First-principles data

crystal, space group, case, theory, result
HfTi4C4As, P-6m2, -, r²SCAN, density 6.92 g/cm³; energy above competing phases 54 meV/atom; cohesive energy 6.81 eV/atom; states at Fermi level 0.34 per eV per atom
LaIrIn, Pnma, -, r²SCAN, volume 23.2 Å³ per atom
TlNbO4, P2/c, "neutral O vacancy defect, O-rich limit", r²SCAN, defect formation energy 2.33 eV
MgBe2(PO4)2, C2/c, -, PBE0, energy of formation -2.66 eV per atom
Ti2NbC2, C2/c, (131) face, r²SCAN, work function 3.89 eV
NdCdAsO, P4/nmm, -, r²SCAN, density 7.16 g/cm³; energy above competing phases -36 meV/atom
Sc7Ga(AsO4)8, C2/m, -, r²SCAN, density 4.13 g/cm³; energy above competing phases 41 meV/atom; cohesive energy 5.35 eV/atom
PdSe, P6_3/mmc, (10-10) face, r²SCAN, surface energy 0.53 J/m²